{"formula": "C6H6S6", "sg": "P21/c, monoclinic", "case": "at 4.5 GPa", "xc": "r2SCAN+D3(BJ)", "remark": "doubtful", "hole mass (harmonic mean over directions) [m_e]": 2.024}
{"formula": "Al3BN4", "sg": "Imm2", "xc": "SCAN", "remark": "doubtful", "hole mass (harmonic mean over directions) [m_e]": 1.005}